DFT results

AgCuPS4 (I-4) | GGA-PBEsol | electronic density of states near the Fermi level (within about 0.2 eV): 0.661 states/eV per atom | G_H: 12.46 GPa | Hill Young's modulus E_H: 34.10 GPa | c11: 57.07 GPa | c12: 34.53 GPa | c13: 38.25 GPa
La2GaTe (P4/mmm) | HISS | lowest q = 0 optical phonon frequency ν_opt (minus sign if imaginary): 63.80 cm⁻¹
BaAu2Ga (R-3m) | GGA-PBEsol | compression modulus: 59 GPa
Ga3AlPAs3 (Pmm2) | GFN1-xTB (tight binding) | mean atomic volume: 23.1 Å3/atom